Calculated properties

## bare CoSi2(111) slab whose topmost trilayer is Si–Co–Si, C atom (in CO; bonded to O, and to Co of the surface) of reacted W(CO)6 (split into C5O5W (on Co and Si) and CO (on Co)), surface coverage 0.91 nm⁻²
RPBE ΔSCF on r²SCAN+rVV10 geometries results
remark: its lab check passed, but had no case like this; other products may be lower
binding energy Eb of the carbon 1s level with respect to the Fermi energy after calibration to one experimental line: 285.83 eV

## [RuF(OH)4(H2O)]⁻(aq), S = 1 state in an octahedral environment
ωB97M-V/SMD//B3LYP-D4 with no outer waters results
orbital energy of the HOMO: -9.174 eV
lowest unoccupied MO energy (orbital may be spatially diffuse): -0.347 eV
Gibbs energy of solvation in a continuum solvent: -358.4 kJ mol⁻¹
electric dipole moment with respect to the center of mass: 5.24 D

## gas-phase reaction NiCl2(cod) → NiCl(cod) + Cl, cod: 1,5-cyclooctadiene
PBE0-D3(BJ) results
remark: a ground state's spin is unsure
Ni-Cl bond distance to the departing ligand in the reactant complex: 2.181 angstrom
total Wiberg-Mayer bond order to the leaving ligand: 0.47
relaxed force constant of the dissociating bond: 166 N/m
total Bader charge of the departing ligand in the reactant complex: -0.64 e
unrelaxed electronic dissociation energy: 349 kJ mol⁻¹

## the reaction CH2C* + O* → CHC* + OH* on W(110)
RPBE//rev-vdW-DF2 results
remark: not checked against measurements
ΔE_rxn (species adsorbed separately): 0.20 eV

## intermediate of the gas-phase ligand exchange Rh(cod)Cp + AlCl3 → Rh(cod)Cl + AlCpCl2, singlet, with both the old and the new bonds; cod: 1,5-cyclooctadiene
ωB97X-D3(BJ) results
entropy change from the isolated reactants at 298 K and 1 bar: -179.8 J/(mol K)
net Hirshfeld charge on the first reactant moiety: 0.25 e

## AlMe3 adsorbed on bare Si0.5Ge0.5(100), with buckled dimers (p(2×2)), coverage 0.82 per nm², reacted: split into AlC2H6 (on Ge and Si) and CH3 (on Si), 1 Al-C bond opened
r²SCAN+rVV10 results
remark: one random arrangement of the alloy
dispersion component of the adsorption energy from the nonlocal correlation functional: -0.40 eV

## gaseous MoCp2(OH)2⁺, doublet, cation of: bis(cyclopentadienyl)dihydroxomolybdenum
ωB97X-D3(BJ) results
vibrational zero-point energy: 5.460 eV

## a shorted capacitor of tetragonal (P4mm) KNbO3 (001) between IrO2-ended SrIrO3(001) electrodes, 17 cation planes thick, ending in KO, cubic perovskite SrIrO3 strained to fit the film, abrupt single-domain model, planes counted from the interface that the polarization points away from
r²SCAN+rVV10 results
remark: not checked against measurements
polar cation–anion offset (out of plane, cation plane no. 1): -0.01 angstrom
polar cation–anion offset (out of plane, cation plane no. 2): 0.07 angstrom
polar cation–anion offset (out of plane, cation plane no. 3): 0.05 angstrom
polar cation–anion offset (out of plane, cation plane no. 4): 0.08 angstrom
polar cation–anion offset (out of plane, cation plane no. 5): 0.04 angstrom
polar cation–anion offset (out of plane, cation plane no. 6): 0.08 angstrom